Crystal & Case & Functional & d(C_ads–Rh_surf), shortest [Å] & F–C bond length in the adsorbate [Å] \\
\hline
CF3 on CO-precovered Rh(111) (4.0 CO/nm²) & 1.01 nm² cell & rev-vdW-DF2 & 2.04 & 1.37 \\